Relaxed structures from a DFT study of the reaction O-W(NtBu)2(NMe2)* + N2H4 → O-W(NtBu)2(NHNH2)* + HNMe2 (co-reactant's ligand exchange; following O-H* + W(NtBu)2(NMe2)2 → O-W(NtBu)2(NMe2)* + HNMe2; the grafted W is bonded to one O of the surface) on α-cristobalite SiO2(101) with 4.9 single silanols per nm²

They can include metastable forms, forms that only their symmetry keeps from distorting, and reference structures, such as a clean host or a free molecule. Many lattices were held, and may come from another functional. Learned potentials proposed many of the starting structures, and made any amorphous part.

A slab (10 C, 43 H, 5 N, 64 O, 32 Si and 1 W atoms), relaxed in r2SCAN+rVV10 with the first 40 atoms held:
155
Lattice="12.8567 0 0 -2.0524 12.6918 0 0 0 27.5" pbc="T T F"
H 7.08 2.814 6
H 3.353 5.987 6
H -0.375 9.16 6
H 8.755 12.333 6
H 1.73 0.184 6.474
H 10.859 3.357 6.474
H 7.132 6.53 6.474
H 3.405 9.703 6.474
O 5.86 1.102 7.332
O 2.133 4.275 7.332
O 11.262 7.448 7.332
O 7.535 10.621 7.332
Si 6.589 2.542 7.355
Si 2.862 5.715 7.355
Si -0.866 8.888 7.355
Si 8.264 12.061 7.355
Si 2.254 0.294 7.843
O 9.266 0.518 7.774
Si 11.383 3.467 7.843
O 5.539 3.691 7.774
Si 7.656 6.64 7.843
O 1.812 6.864 7.774
Si 3.929 9.813 7.843
O 10.942 10.037 7.774
O 0 2.816 7.898
O 9.129 5.989 7.898
O 5.402 9.162 7.898
O 1.675 12.335 7.898
Si 5.232 0.017 8.345
O 2.383 1.84 8.29
Si 1.505 3.19 8.345
O 11.512 5.013 8.29
Si 10.634 6.363 8.345
O 7.785 8.186 8.29
Si 6.907 9.536 8.345
O 4.058 11.358 8.29
O 7.806 2.577 8.414
O 4.078 5.75 8.414
O 0.351 8.923 8.414
O 9.48 12.096 8.414
Si 10.782 11.24 8.848
Si 9.107 1.718 8.854
O 10.408 2.675 8.866
Si 5.377 4.893 8.854
O 6.681 5.847 8.866
Si 1.65 8.066 8.852
O 2.954 9.019 8.866
O -0.773 12.196 8.866
O 5.218 0.629 9.842
O 1.546 3.851 9.812
O 10.631 6.986 9.836
O 6.959 10.17 9.823
O 1.437 7.497 10.348
O 10.596 10.664 10.343
O 8.926 1.135 10.352
O 5.175 4.327 10.354
O 0.095 2.145 11.165
Si 0.858 3.574 11.236
O 5.456 8.522 11.219
Si 4.596 0.397 11.315
O 9.186 5.343 11.298
Si 9.982 6.755 11.296
Si 6.279 9.919 11.257
O 1.767 11.67 11.352
O -0.186 4.758 11.572
O 8.981 7.972 11.648
O 5.273 11.142 11.567
O 3.591 1.608 11.68
Si 9.411 1.347 11.884
Si 5.651 4.534 11.888
Si 1.931 7.674 11.879
Si 11.092 10.873 11.868
O 10.895 0.754 12.125
O 7.109 3.884 12.121
O 3.409 7.051 12.068
O -0.314 10.218 12.116
O -1.629 12.44 12.247
Si 12.446 1.127 12.327
O 9.5 2.911 12.264
O 5.789 6.098 12.276
Si 4.944 7.47 12.347
O 2.052 9.225 12.313
O 5.798 0.429 12.4
O 1.996 3.588 12.38
Si 8.647 4.278 12.402
O 11.162 6.753 12.404
O 7.413 9.913 12.405
Si 1.222 10.61 12.459
Si -0.382 5.87 12.737
Si 5.058 12.237 12.737
O 8.388 0.535 12.841
Si 3.328 2.763 12.79
O 4.586 3.78 12.844
O 0.895 6.86 12.822
Si 8.77 9.113 12.786
O 10.017 10.137 12.821
O -0.158 1.856 13.772
O 5.219 8.109 13.821
O 8.78 4.895 13.898
H 5.047 9.053 13.948
O 1.413 11.23 13.921
H 0.77 1.855 14.062
O 4.831 11.41 14.124
O 2.944 2.146 14.24
H -0.453 4.185 14.196
O -0.669 5.127 14.158
H 9.665 5.137 14.197
O 8.658 8.493 14.278
H 7.866 7.974 14.459
H 6.503 1.665 14.569
H 3.542 1.529 14.729
H 2.838 8.274 14.706
H 4.09 11.708 14.675
H 5.357 2.904 15.094
H 10.603 10.945 15.065
H -0.832 9.903 15.152
C 6.12 2.203 15.438
H 1.266 7.822 15.382
C 2.336 7.885 15.591
C -1.381 10.69 15.677
H 12.745 0.504 15.835
H 2.714 6.877 15.785
W 1.426 11.623 15.82
N 4.531 0.4 15.896
H 6.943 2.786 15.862
N -0.543 11.861 15.889
H 4.65 9.275 16.273
H 5.198 12.572 16.294
N 2.121 10.122 16.444
C 0.765 0.276 16.452
H 1.384 1.177 16.499
C 5.561 1.244 16.497
H 11.104 10.274 16.628
C 2.595 8.806 16.787
C 6.704 0.408 17.079
C 4.09 8.863 17.114
H 4.02 2.588 17.236
H 4.476 7.862 17.329
H 0.388 0.051 17.467
H 7.412 1.062 17.596
C 4.913 2.08 17.613
H 0.737 8.292 17.786
H 4.268 12.374 17.797
H 5.614 2.844 17.964
C 1.809 8.279 17.996
H 4.275 9.498 17.987
N 1.011 12.039 18.087
H 2.813 0.324 18.214
H 2.105 7.248 18.212
H 0.181 11.477 18.268
H 4.655 1.447 18.466
H 2.586 10.975 18.565
H 2.001 8.878 18.892
N 2.075 11.738 19.003
H 1.685 11.395 19.877

A slab (10 C, 43 H, 5 N, 64 O, 32 Si and 1 W atoms), relaxed in r2SCAN+rVV10 with the first 40 atoms held:
155
Lattice="12.8567 0 0 -2.0524 12.6918 0 0 0 27.5" pbc="T T F"
H 7.08 2.814 6
H 3.353 5.987 6
H -0.375 9.16 6
H 8.755 12.333 6
H 1.73 0.184 6.474
H 10.859 3.357 6.474
H 7.132 6.53 6.474
H 3.405 9.703 6.474
O 5.86 1.102 7.332
O 2.133 4.275 7.332
O 11.262 7.448 7.332
O 7.535 10.621 7.332
Si 6.589 2.542 7.355
Si 2.862 5.715 7.355
Si -0.866 8.888 7.355
Si 8.264 12.061 7.355
Si 2.254 0.294 7.843
O 9.266 0.518 7.774
Si 11.383 3.467 7.843
O 5.539 3.691 7.774
Si 7.656 6.64 7.843
O 1.812 6.864 7.774
Si 3.929 9.813 7.843
O 10.942 10.037 7.774
O 0 2.816 7.898
O 9.129 5.989 7.898
O 5.402 9.162 7.898
O 1.675 12.335 7.898
Si 5.232 0.017 8.345
O 2.383 1.84 8.29
Si 1.505 3.19 8.345
O 11.512 5.013 8.29
Si 10.634 6.363 8.345
O 7.785 8.186 8.29
Si 6.907 9.536 8.345
O 4.058 11.358 8.29
O 7.806 2.577 8.414
O 4.078 5.75 8.414
O 0.351 8.923 8.414
O 9.48 12.096 8.414
Si 10.779 11.241 8.837
Si 9.108 1.718 8.854
O 10.408 2.676 8.866
Si 5.377 4.894 8.857
O 6.683 5.846 8.867
Si 1.648 8.067 8.855
O 2.956 9.017 8.867
O -0.773 12.192 8.868
O 5.243 0.626 9.84
O 1.547 3.836 9.823
O 10.641 6.988 9.835
O 6.959 10.167 9.826
O 10.55 10.643 10.315
O 8.938 1.13 10.35
O 5.181 4.341 10.364
O 1.422 7.519 10.359
O 0.129 2.125 11.208
O 5.51 8.484 11.229
Si 4.638 0.38 11.315
Si 0.892 3.552 11.264
O 9.248 5.302 11.292
Si 10.01 6.731 11.296
Si 6.309 9.894 11.271
O 1.826 11.645 11.353
O -0.148 4.735 11.62
O 5.283 11.091 11.613
O 3.617 1.582 11.664
O 8.984 7.92 11.666
Si -1.749 10.833 11.813
Si 9.442 1.318 11.88
Si 5.672 4.524 11.899
Si 1.944 7.674 11.885
O 3.42 7.04 12.017
O -0.284 10.182 11.964
O 10.926 0.723 12.107
O 7.141 3.889 12.104
O -1.6 12.393 12.213
Si 12.477 1.08 12.343
O 9.523 2.878 12.279
O 5.787 6.079 12.331
O 5.839 0.421 12.398
O 2.04 3.558 12.4
Si 8.683 4.253 12.399
O 11.201 6.759 12.394
Si 4.945 7.455 12.353
O 2.065 9.213 12.367
O 7.462 9.896 12.403
Si 1.216 10.596 12.433
O 8.431 0.492 12.833
Si 3.368 2.719 12.793
Si -0.355 5.87 12.757
O 0.93 6.849 12.845
Si 8.808 9.082 12.787
O 10.081 10.076 12.803
Si 5.084 12.214 12.76
O 4.63 3.733 12.852
O -0.134 1.736 13.819
O 5.144 8.118 13.826
O 8.82 4.885 13.889
H 4.925 9.054 13.942
O 1.243 11.231 13.903
H 0.789 1.74 14.122
H -0.504 9.153 14.083
O 3.015 2.059 14.231
H 9.715 5.067 14.204
O -0.689 5.172 14.192
O 4.854 11.419 14.16
H -0.387 4.263 14.313
O 8.714 8.485 14.291
H 7.952 7.928 14.481
H 5.805 2.425 14.577
H -1.473 11.473 14.56
H 3.624 1.41 14.661
H 7.153 1.301 14.832
H 4.17 11.786 14.752
C -0.442 8.961 15.151
C 6.444 1.963 15.33
H -1.322 8.37 15.432
H 0.47 8.401 15.358
H 3.35 7.741 15.546
H 10.342 10.494 15.608
C -1.587 11.074 15.567
N 4.722 0.247 15.773
H 7.026 2.757 15.807
W 1.625 11.461 15.814
N -0.411 10.242 15.884
H 5.103 9.582 16.177
H -1.631 11.919 16.255
C 5.629 1.213 16.389
H 4.032 2.697 16.54
N 2.474 10.09 16.5
C 3.042 7.739 16.593
H 1.992 7.442 16.654
H 5.174 12.495 16.8
H -0.455 10.017 16.875
H 3.638 6.989 17.122
C 4.791 2.235 17.176
C 3.253 9.12 17.226
C 4.739 9.488 17.202
C 6.584 0.499 17.346
N 0.628 12.26 17.35
H 2.956 0.496 17.631
H 5.445 3.022 17.559
H 5.32 8.709 17.704
H 4.908 10.434 17.716
H 7.224 1.226 17.855
H 4.306 1.772 18.041
H 3.968 12.631 18.098
H -1.012 11.472 18.238
N -0.036 11.659 18.456
H 1.698 8.805 18.708
C 2.748 9.111 18.674
H 0.42 10.786 18.706
H 2.844 10.106 19.118
H 3.325 8.403 19.276

A slab (10 C, 43 H, 5 N, 64 O, 32 Si and 1 W atoms), relaxed in r2SCAN+rVV10 with the first 40 atoms held:
155
Lattice="12.8567 0 0 -2.0524 12.6918 0 0 0 27.5" pbc="T T F"
H 7.08 2.814 6
H 3.353 5.987 6
H -0.375 9.16 6
H 8.755 12.333 6
H 1.73 0.184 6.474
H 10.859 3.357 6.474
H 7.132 6.53 6.474
H 3.405 9.703 6.474
O 5.86 1.102 7.332
O 2.133 4.275 7.332
O 11.262 7.448 7.332
O 7.535 10.621 7.332
Si 6.589 2.542 7.355
Si 2.862 5.715 7.355
Si -0.866 8.888 7.355
Si 8.264 12.061 7.355
Si 2.254 0.295 7.843
O 9.267 0.518 7.773
Si 11.383 3.467 7.843
O 5.539 3.691 7.773
Si 7.656 6.64 7.843
O 1.812 6.864 7.773
Si 3.929 9.813 7.843
O 10.941 10.037 7.773
O 0 2.816 7.898
O 9.129 5.989 7.898
O 5.402 9.162 7.898
O 1.675 12.335 7.898
Si 5.232 0.017 8.345
O 2.383 1.84 8.29
Si 1.505 3.19 8.345
O 11.512 5.013 8.29
Si 10.634 6.363 8.345
O 7.785 8.186 8.29
Si 6.907 9.536 8.345
O 4.058 11.358 8.29
O 7.806 2.577 8.414
O 4.078 5.75 8.414
O 0.351 8.923 8.414
O 9.481 12.096 8.414
Si 10.78 11.241 8.836
Si 9.108 1.718 8.856
O 10.408 2.677 8.864
Si 5.377 4.891 8.855
O 6.68 5.847 8.865
Si 1.652 8.065 8.853
O 2.954 9.021 8.865
O -0.775 12.195 8.869
O 5.218 0.647 9.832
O 1.534 3.858 9.811
O 10.634 6.997 9.832
O 6.95 10.18 9.821
O 1.459 7.489 10.349
O 10.574 10.633 10.319
O 8.952 1.13 10.355
O 5.178 4.313 10.351
O 0.096 2.192 11.218
Si 4.599 0.423 11.308
Si 0.875 3.616 11.254
O 9.211 5.367 11.319
Si 9.999 6.78 11.299
O 5.495 8.539 11.253
Si 6.297 9.948 11.272
O 1.775 11.694 11.34
O -0.156 4.807 11.603
O 5.288 11.162 11.6
O 3.586 1.63 11.665
O 9.002 8.002 11.654
Si -1.745 10.857 11.816
Si 9.431 1.354 11.89
Si 5.673 4.519 11.881
Si 1.971 7.697 11.873
O 7.138 3.88 12.097
O 3.444 7.071 12.076
O -0.294 10.22 12.076
O 10.915 0.756 12.156
O 9.536 2.923 12.244
O 5.818 6.086 12.248
O -1.609 12.436 12.174
Si 12.467 1.131 12.339
O 2.091 9.254 12.268
O 5.809 0.472 12.38
O 2.028 3.63 12.379
Si 8.67 4.281 12.403
O 11.191 6.815 12.394
Si 4.988 7.461 12.358
O 7.462 9.968 12.394
Si 1.246 10.626 12.45
O 8.401 0.558 12.848
Si 3.342 2.771 12.798
Si -0.357 5.937 12.75
O 0.933 6.908 12.836
Si 8.796 9.143 12.79
O 10.076 10.146 12.843
Si 5.055 12.276 12.753
O 4.619 3.767 12.853
O -0.073 1.73 13.828
O 5.305 8.046 13.844
O 8.796 4.88 13.904
O 1.378 11.223 13.911
H 0.868 1.912 14.017
H 5.045 8.953 14.048
H -0.903 12.129 14.047
O 2.917 2.144 14.224
H 9.684 5.075 14.227
O -0.697 5.246 14.185
O 4.798 11.494 14.156
O 8.681 8.539 14.287
H -0.267 4.41 14.393
H 7.879 8.041 14.484
H -1.288 10.079 14.632
H 3.996 11.749 14.64
H 2.825 8.53 14.719
H 3.492 1.518 14.779
H 6.702 1.458 14.85
H 5.525 2.768 15.036
N -0.83 12.028 15.057
N -0.893 10.61 15.409
H -1.592 12.557 15.476
C 6.173 2.075 15.578
H 1.456 7.91 15.644
C 2.532 8.099 15.677
H 3.058 7.148 15.807
N 4.336 0.464 15.855
W 1.275 11.648 15.875
H 4.754 9.812 16.026
H 6.92 2.665 16.117
H -1.511 10.505 16.208
N 2.208 10.319 16.529
C 5.37 1.216 16.56
H 4.81 12.323 16.631
C 2.865 9.072 16.815
C 4.377 9.303 16.916
H 1.911 1.37 16.98
H 3.977 2.815 17.049
H 4.9 8.348 17.022
C 6.309 0.277 17.317
H 0.466 0.494 17.549
N 0.23 12.069 17.539
C 4.666 2.14 17.565
C 1.559 0.619 17.691
H 4.61 9.931 17.779
H 7.035 0.858 17.894
H 3.688 12.334 18.001
H 5.405 2.744 18.099
H 1.294 8.255 18.081
C 2.357 8.499 18.143
H 4.105 1.548 18.292
H 2.902 7.58 18.378
H 0.363 10.18 18.43
H -1.279 10.861 18.433
C -0.201 11.104 18.523
H 1.685 1.024 18.706
H 2.511 9.211 18.958
H -0.066 11.499 19.541

A slab (10 C, 43 H, 5 N, 64 O, 32 Si and 1 W atoms), relaxed in r2SCAN+rVV10 with the first 40 atoms held:
155
Lattice="12.8567 0 0 -2.0524 12.6918 0 0 0 27.5" pbc="T T F"
H 7.08 2.814 6
H 3.353 5.987 6
H -0.375 9.16 6
H 8.755 12.333 6
H 1.73 0.184 6.474
H 10.859 3.357 6.474
H 7.132 6.53 6.474
H 3.405 9.703 6.474
O 5.86 1.102 7.332
O 2.133 4.275 7.332
O 11.262 7.448 7.332
O 7.535 10.621 7.332
Si 6.589 2.542 7.355
Si 2.862 5.715 7.355
Si -0.866 8.888 7.355
Si 8.264 12.061 7.355
Si 2.254 0.295 7.843
O 9.267 0.518 7.773
Si 11.383 3.467 7.843
O 5.539 3.691 7.773
Si 7.656 6.64 7.843
O 1.812 6.864 7.773
Si 3.929 9.813 7.843
O 10.941 10.037 7.773
O 0 2.816 7.898
O 9.129 5.989 7.898
O 5.402 9.162 7.898
O 1.675 12.335 7.898
Si 5.232 0.017 8.345
O 2.383 1.84 8.29
Si 1.505 3.19 8.345
O 11.512 5.013 8.29
Si 10.634 6.363 8.345
O 7.785 8.186 8.29
Si 6.907 9.536 8.345
O 4.058 11.358 8.29
O 7.806 2.577 8.414
O 4.078 5.75 8.414
O 0.351 8.923 8.414
O 9.481 12.096 8.414
Si 9.1 1.722 8.842
Si 5.379 4.89 8.845
O 10.411 2.668 8.868
O 6.68 5.848 8.864
Si 1.652 8.065 8.854
O 2.954 9.021 8.864
Si 10.782 11.238 8.857
O -0.775 12.198 8.867
O 5.207 0.633 9.839
O 1.554 3.823 9.829
O 10.685 6.994 9.829
O 6.931 10.184 9.822
O 8.835 1.165 10.331
O 5.203 4.268 10.322
O 1.478 7.479 10.351
O 10.605 10.673 10.362
O 9.275 5.271 11.214
O 5.496 8.521 11.24
Si 4.628 0.414 11.333
O 0.167 2.133 11.271
Si 0.935 3.561 11.288
Si 10.032 6.702 11.27
Si 6.285 9.933 11.279
O 1.805 11.688 11.408
O -0.132 4.732 11.624
O 8.996 7.882 11.631
O 5.29 11.141 11.649
O 3.62 1.621 11.718
Si 9.425 1.313 11.824
Si 5.737 4.509 11.83
O 10.896 0.653 11.856
Si 2.001 7.679 11.874
Si 11.104 10.822 11.9
O 7.199 3.853 12.056
O 5.894 6.083 12.13
O 3.467 7.036 12.086
O -0.276 10.225 12.109
Si 12.383 1.07 12.306
O 9.603 2.866 12.269
Si 8.735 4.231 12.339
Si 5.016 7.425 12.338
O 2.098 9.228 12.283
O -1.673 12.392 12.335
O 5.858 0.489 12.38
O 2.085 3.612 12.417
O 11.189 6.692 12.407
O 7.471 9.912 12.378
Si 1.262 10.601 12.497
Si -0.309 5.885 12.744
O 8.454 0.536 12.842
Si 3.426 2.791 12.83
O 4.695 3.798 12.831
O 0.958 6.874 12.83
Si 8.772 9.034 12.751
O 10.051 10.017 12.828
Si 5.085 12.278 12.787
O 12.421 1.674 13.825
O 8.899 4.928 13.81
O 5.212 7.987 13.842
H 12.239 2.615 13.939
O 1.433 11.166 13.973
H -0.3 12.685 14.003
H 6.107 8.212 14.13
H 9.772 4.858 14.215
O -0.55 5.145 14.19
O 8.43 8.331 14.183
O 4.86 11.596 14.231
O 3.158 2.233 14.316
H 8.682 7.404 14.277
H 2.861 8.531 14.688
H 4.084 11.902 14.731
H 3.8 1.636 14.788
H 7.139 1.44 14.9
H 0.108 5.315 14.869
H 5.904 2.713 14.977
H 10.501 12.087 14.987
N -0.422 12.657 15.011
H 1.36 0.911 15.279
N -1.458 11.693 15.264
C 6.554 2.068 15.574
H 1.477 7.991 15.658
C 2.563 8.124 15.654
H 3.05 7.153 15.781
H 4.831 9.728 15.845
N 4.704 0.479 15.852
W 1.523 11.765 15.875
H 7.252 2.708 16.122
H -1.467 11.551 16.27
N 2.342 10.352 16.513
C 5.742 1.223 16.563
H 5.151 12.304 16.653
C 2.978 9.088 16.772
C 4.499 9.28 16.783
H 4.995 8.313 16.904
H 4.359 2.837 17.028
H 2.231 1.506 17.092
C 6.664 0.276 17.331
N 0.451 12.144 17.516
C 5.038 2.16 17.554
H 4.792 9.932 17.61
H 0.774 0.685 17.718
C 1.875 0.736 17.778
H 7.397 0.854 17.903
H 4.03 12.354 18.025
H 5.778 2.761 18.092
H 1.453 8.317 18.124
C 2.524 8.536 18.127
H 4.465 1.58 18.281
H 3.06 7.606 18.337
H 0.609 10.255 18.409
C 0.226 11.246 18.632
H 2.118 1.075 18.796
H 2.737 9.246 18.93
H -0.849 11.159 18.862
H 0.718 11.617 19.545

A slab (10 C, 43 H, 5 N, 64 O, 32 Si and 1 W atoms), relaxed in r2SCAN+rVV10 with the first 40 atoms held:
155
Lattice="12.8567 0 0 -2.0524 12.6918 0 0 0 27.5" pbc="T T F"
H 7.08 2.814 6
H 3.353 5.987 6
H -0.375 9.16 6
H 8.755 12.333 6
H 1.73 0.184 6.474
H 10.859 3.357 6.474
H 7.132 6.53 6.474
H 3.405 9.703 6.474
O 5.86 1.102 7.332
O 2.133 4.275 7.332
O 11.262 7.448 7.332
O 7.535 10.621 7.332
Si 6.589 2.542 7.355
Si 2.862 5.715 7.355
Si -0.866 8.888 7.355
Si 8.264 12.061 7.355
Si 2.254 0.295 7.843
O 9.267 0.518 7.773
Si 11.383 3.467 7.843
O 5.539 3.691 7.773
Si 7.656 6.64 7.843
O 1.812 6.864 7.773
Si 3.929 9.813 7.843
O 10.941 10.037 7.773
O 0 2.816 7.898
O 9.129 5.989 7.898
O 5.402 9.162 7.898
O 1.675 12.335 7.898
Si 5.232 0.017 8.345
O 2.383 1.84 8.29
Si 1.505 3.19 8.345
O 11.512 5.013 8.29
Si 10.634 6.363 8.345
O 7.785 8.186 8.29
Si 6.907 9.536 8.345
O 4.058 11.358 8.29
O 7.806 2.577 8.414
O 4.078 5.75 8.414
O 0.351 8.923 8.414
O 9.481 12.096 8.414
Si 9.108 1.722 8.848
Si 5.378 4.889 8.849
Si 10.781 11.24 8.849
O 10.41 2.677 8.864
O 6.679 5.848 8.864
Si 1.65 8.064 8.856
O 2.953 9.02 8.865
O -0.774 12.195 8.867
O 5.204 0.615 9.849
O 1.541 3.867 9.806
O 10.666 7.011 9.819
O 6.915 10.182 9.825
O 8.931 1.155 10.348
O 5.198 4.266 10.329
O 1.452 7.478 10.35
O 10.586 10.672 10.352
O 0.119 2.155 11.167
Si 0.865 3.597 11.235
O 9.171 5.374 11.224
O 5.426 8.567 11.247
Si 4.587 0.41 11.331
Si 9.982 6.776 11.254
Si 6.239 9.969 11.275
O 1.738 11.695 11.405
O -0.194 4.767 11.581
O 8.983 8 11.578
O 5.263 11.204 11.618
O 3.585 1.636 11.675
Si 9.417 1.397 11.873
Si 5.673 4.529 11.854
Si 1.932 7.673 11.888
Si 11.071 10.868 11.881
O 10.892 0.779 12.118
O 7.138 3.911 12.143
O 5.815 6.11 12.126
O 3.405 7.054 12.112
O -0.336 10.23 12.149
O 9.548 2.967 12.23
Si 12.438 1.152 12.321
Si 4.951 7.458 12.337
O 2.033 9.227 12.288
O -1.659 12.443 12.274
O 5.78 0.459 12.421
O 2.003 3.619 12.377
Si 8.68 4.322 12.364
O 11.14 6.778 12.385
O 7.413 9.955 12.39
Si 1.213 10.606 12.497
Si -0.405 5.894 12.73
Si 8.734 9.101 12.74
O 8.382 0.637 12.838
Si 3.341 2.793 12.788
O 4.603 3.807 12.83
O 0.881 6.866 12.827
O 9.994 10.12 12.841
Si 5.067 12.317 12.789
O -0.175 1.877 13.773
O 8.909 5.012 13.827
O 5.174 8.024 13.835
H 0.754 2.082 13.976
O 1.39 11.156 13.979
O -0.772 5.169 14.146
H 6.082 8.185 14.126
H 1.626 0.105 14.222
O 2.93 2.188 14.231
H 9.822 4.985 14.152
H 8.711 7.44 14.247
O 8.43 8.359 14.157
H -0.444 4.271 14.276
O 4.987 11.664 14.257
H 4.165 11.301 14.617
H 3.515 1.622 14.82
H 6.492 1.708 14.751
H 10.506 11.776 14.795
H -1.198 10.636 14.903
H 5.356 3.018 15.124
H 3.19 8.083 15.241
N -0.502 12.476 15.187
N -1.538 11.491 15.337
C 6.07 2.314 15.555
H 5.257 9.671 15.604
H 1.282 0.581 15.758
W 1.596 11.661 15.895
N 4.353 0.619 16.016
H 6.881 2.895 16.004
C 3.067 8.063 16.324
N 2.795 10.462 16.375
H 4.938 12.642 16.534
C 5.412 1.43 16.618
H 2.01 7.905 16.558
H 3.639 7.218 16.717
C 5.058 9.574 16.668
C 3.561 9.378 16.941
H 5.613 8.712 17.05
H 3.941 2.914 17.223
H 5.425 10.471 17.172
C 6.471 0.553 17.28
N 0.502 11.528 17.536
H 0.52 9.422 17.556
C 4.74 2.319 17.674
H 2.204 0.892 17.798
H 7.205 1.183 17.79
H -1.054 10.156 17.897
H -1.317 12.563 17.877
H 3.96 12.576 18.013
H 5.473 3.003 18.111
C 0.029 10.258 18.055
C -0.244 12.621 18.125
H 4.316 1.707 18.474
C 3.356 9.357 18.464
H 2.326 9.115 18.728
H 4.01 8.601 18.906
H 3.606 10.328 18.898
H 0.222 10.178 19.136
H -0.166 12.583 19.222

A slab (10 C, 43 H, 5 N, 64 O, 32 Si and 1 W atoms), relaxed in r2SCAN+rVV10 with the first 40 atoms held:
155
Lattice="12.8567 0 0 -2.0524 12.6918 0 0 0 27.5" pbc="T T F"
H 7.08 2.814 6
H 3.353 5.987 6
H -0.375 9.16 6
H 8.755 12.333 6
H 1.73 0.184 6.474
H 10.859 3.357 6.474
H 7.132 6.53 6.474
H 3.405 9.703 6.474
O 5.86 1.102 7.332
O 2.133 4.275 7.332
O 11.262 7.448 7.332
O 7.535 10.621 7.332
Si 6.589 2.542 7.355
Si 2.862 5.715 7.355
Si -0.866 8.888 7.355
Si 8.264 12.061 7.355
Si 2.254 0.294 7.843
O 9.266 0.518 7.774
Si 11.383 3.467 7.843
O 5.539 3.691 7.774
Si 7.656 6.64 7.843
O 1.812 6.864 7.774
Si 3.929 9.813 7.843
O 10.942 10.037 7.774
O 0 2.816 7.898
O 9.129 5.989 7.898
O 5.402 9.162 7.898
O 1.675 12.335 7.898
Si 5.232 0.017 8.345
O 2.383 1.84 8.29
Si 1.505 3.19 8.345
O 11.512 5.013 8.29
Si 10.634 6.363 8.345
O 7.785 8.186 8.29
Si 6.907 9.536 8.345
O 4.058 11.358 8.29
O 7.806 2.577 8.414
O 4.078 5.75 8.414
O 0.351 8.923 8.414
O 9.48 12.096 8.414
Si 9.1 1.718 8.848
Si 5.383 4.893 8.849
O 10.41 2.668 8.868
O 6.681 5.853 8.867
Si 1.651 8.066 8.853
O 2.955 9.02 8.868
Si 10.776 11.239 8.854
O -0.773 12.189 8.868
O 5.294 0.652 9.827
O 10.689 7.029 9.807
O 6.928 10.179 9.826
O 1.498 3.781 9.858
O 8.845 1.142 10.33
O 5.219 4.304 10.345
O 10.548 10.67 10.349
O 1.469 7.483 10.352
O 9.332 5.263 11.182
Si 10.041 6.717 11.242
O 5.518 8.478 11.228
O 1.803 11.644 11.187
Si 4.653 0.361 11.274
Si 6.292 9.902 11.279
O 0.189 2.104 11.423
Si 0.924 3.539 11.352
O 3.632 1.563 11.63
O 8.96 7.866 11.589
O 5.267 11.082 11.674
Si 9.434 1.298 11.829
O -0.087 4.737 11.752
O 10.89 0.615 11.882
Si 5.759 4.504 11.86
Si 1.972 7.683 11.879
Si 11.075 10.812 11.873
O -0.298 10.18 11.983
O 7.241 3.91 12.077
O 3.443 7.054 12.104
O 9.606 2.853 12.24
Si 8.797 4.243 12.332
O 5.842 6.067 12.251
O 2.095 9.247 12.268
Si 1.228 10.611 12.295
O 5.8 0.36 12.413
Si 12.36 1.023 12.433
O 2.154 3.594 12.422
O 11.204 6.782 12.356
Si 4.99 7.433 12.352
O 7.474 9.891 12.385
O -1.671 12.346 12.361
Si 8.773 8.997 12.732
O 8.408 0.552 12.832
Si 3.472 2.705 12.757
O 4.749 3.693 12.826
Si -0.354 5.935 12.82
O 10.069 9.963 12.827
Si 5.096 12.237 12.805
O 0.941 6.912 12.858
O 1.386 11.346 13.722
O 9.023 4.959 13.784
O 5.165 8.098 13.83
O 12.183 1.58 13.919
H 9.934 4.935 14.122
H 6.076 8.222 14.134
O 3.185 2.081 14.225
H 8.7 7.335 14.219
O 8.451 8.268 14.157
O -0.757 5.389 14.286
O 4.975 11.609 14.295
H 4.431 10.82 14.391
H 3.601 1.27 14.55
H 0.006 1.936 14.556
H 1.769 3.917 14.625
H -0.08 4.875 14.815
H 2.883 7.477 14.969
H 10.612 9.195 15.265
H 10.184 11.569 15.335
N 1.226 3.984 15.484
H -0.632 8.563 15.647
W 1.028 11.059 15.59
N 0.896 2.631 15.839
H 1.378 7.041 15.805
N -0.847 10.655 15.84
C 2.429 7.308 15.946
C -1.383 9.3 15.932
H 1.737 2.089 16.042
H 4.516 9.064 16.038
H -1.455 12.661 16.004
C -1.874 11.659 16.081
H 1.839 4.41 16.178
N 1.886 9.651 16.181
H 5.418 1.739 16.268
H 2.954 6.471 16.422
N 1.41 12.575 16.457
H 3.901 2.553 16.668
H 0.303 2.662 16.662
C 2.565 8.557 16.826
C 4.046 8.896 17.008
H 11.137 9.09 16.958
C 4.687 1.904 17.065
H 10.541 11.527 17.079
H 3.939 12.205 17.33
H 4.565 8.064 17.494
C 4.116 0.57 17.554
H 4.167 9.789 17.622
H 5.186 2.427 17.886
H 0.841 8.079 18.057
C 3.202 12.405 18.112
C 1.901 8.315 18.186
H 2.243 1.419 18.265
H 2.812 11.45 18.472
C 3.071 0.816 18.649
H 2.387 7.481 18.702
H 1.982 9.206 18.814
H 5.751 0.225 18.941
H 0.61 12.556 19.003
H 3.517 1.345 19.497
